HSE06+D3 predicts that Hg3I2S2 [I213, cubic] has a computed electronic band gap of 2.57 eV. Experiment gives Hg3I2S2 (Imma) a band gap of 2.25 eV (indirect).

HSE06 gives I2Mg5O12 [R-3, rhombohedral] a computed electronic band gap of 4.03 eV.

r2SCAN predicts that H5KNa2Zn [I4/mcm, tetragonal] has a computed electronic band gap of 3.61 eV.

HSE06 gives CrMg3N4 [I-42m, tetragonal] a computed electronic band gap of 2.62 eV.

HSE06 predicts that TlBiF6 [R-3] has a computed electronic band gap of 3.16 eV.

PBE predicts that CdCsI3 [P63/mmc, hexagonal] has a computed electronic band gap of 2.11 eV.

r2SCAN+rVV10 gives Br7H4O2P3 [P1, triclinic] a computed electronic band gap of 3.24 eV.

HSE06 gives FLuO2Pb [Pnma, orthorhombic] a computed electronic band gap of 3.76 eV.